Simulation summary

compound; symmetry; system; functional; result; measured
NiAs-type FeTe; -; -; GGA-PBE; "D(E) averaged from about 0.2 eV below to about 0.2 eV above E_F 1.001 states/eV per atom; Fermi-surface average of v_F 2.686 10⁵ m/s; spin polarization near the Fermi level -34.32 %; largest on-site spin moment 1.929 Bohr magnetons"; FeTe (P4/nmm): ordered moment 2.3 μB (for Fe, approximate)
Mo2Ti3N5; #166; -; GGA-PBE; D(E) averaged from about 0.2 eV below to about 0.2 eV above E_F 0.496 states/eV per atom; -
CuBiTe2; R-3m; at 6 GPa; r²SCAN; "D(E) averaged from about 0.2 eV below to about 0.2 eV above E_F 0.280 states/eV per atom; Fermi-surface average of v_F 7.393 10⁵ m/s"; -
TiW3C2N2; P3m1; +1.6% uniaxial strain along [1-100], other dimensions held; GGA-PBEsol; "D(E) averaged from about 0.2 eV below to about 0.2 eV above E_F 0.363 states/eV per atom; strain energy 4.649 meV per atom; σ_uniaxial (tensile > 0) 10.09 GPa"; -